Simulation summary

Calculations on the monoclinic Cd3ZnS3Te (010) surface (space group No. 8) (film thickness 10.3 Å) with LDA yield a VBM depth below vacuum of 5.8 eV.
With SG4, we obtain for the (001) surface of Ti2GeO6 (space group C2/c) (10.1 Å film) a VBM depth below vacuum of 7.3 eV.
Calculations on a 2D slab of rhombohedral Sn2HfSiO6 (space group No. 146) (3-layer) with r²SCAN (remark: doubtful) yield a VBM depth below vacuum of 4.8 eV.
Calculations on a sheet of NiO2 (space group P63mc) (1 layer) with r2SCAN+rVV10 yield a VBM depth below vacuum of 8.8 eV.
Calculations on the trigonal Cs3F2Cl (10-10) surface (space group No. 164) (film thickness 15.2 Å) with r²SCAN yield a VBM depth below vacuum of 5.7 eV.
Calculations on the orthorhombic Ag2SnSTe2 (100) surface (space group No. 36) (film thickness 6.6 Å) with TASK yield a VBM depth below vacuum of 5.4 eV.
Calculations on the orthorhombic Pb2CdTe3 (001) surface (space group No. 71) (film thickness 13.2 Å) with r2SCAN+rVV10 yield a VBM depth below vacuum of 4.6 eV.
With r²SCAN, we obtain for the orthorhombic KNa2P (010) surface (space group No. 59) (film thickness 9.6 Å) a VBM depth below vacuum of 2.6 eV.
With r²SCAN, we obtain for the (010) surface of CuSnSbSe3 (space group P21/m) (4.0 Å film) a VBM depth below vacuum of 5.1 eV.
Calculations on the trigonal CsRbZn2P2 (11-20) surface (space group No. 164) (film thickness 8.1 Å) with HISS yield a VBM depth below vacuum of 3.9 eV.
With HISS, we obtain for the rhombohedral KAsF6 (11-20) surface (space group No. 166) (film thickness 11.2 Å) a VBM depth below vacuum of 12.2 eV.
Calculations on the (100) surface of Cd2Hg2ZnTe5 (space group I-4m2) (9.1 Å film) with BEEF-vdW yield a VBM depth below vacuum of 5.3 eV.
With HISS, we obtain for the monoclinic BaMnAs2O8 (100) surface (space group No. 12) (film thickness 4.0 Å) (remark: not the ground state) a VBM depth below vacuum of 7.9 eV.
With GGA-PBEsol, we obtain for the orthorhombic Pb4S3Se (010) surface (space group No. 59) (film thickness 9.0 Å) a VBM depth below vacuum of 4.5 eV.
With vdW-DF3-opt2, we obtain for a sheet of InSiS3 a VBM depth below vacuum of 6.5 eV.
Calculations on the trigonal InGaAlAs3 (11-20) surface (space group No. 156) (film thickness 10.3 Å) with GGA-PBEsol yield a VBM depth below vacuum of 5.1 eV.